DFT results

* BeZnTe₂ (space group Pmc2₁): PBEsol+D3(BJ) enthalpy of formation -0.30 eV atom⁻¹